Calculated properties

Crystal; System; Theory; Wiberg bond index of the Ge–Se bond to the leaving group; Charge of the central Ge in Knizia's intrinsic atomic orbital scheme [e]; IAO partial charge of the leaving selenium atom [e]
the second transition state in the aqueous cleavage of the Ge-Se bond of GeH2(OH)-SeGeH3 (a cluster model of GeSe) by HCl; "3 further explicit waters, etchant at 1 mol/L, its parts already together, associative path; at this point: Ge-Se breaks"; ωB97M-V/SMD//B3LYP-D4; 0.06; 1.00; -0.82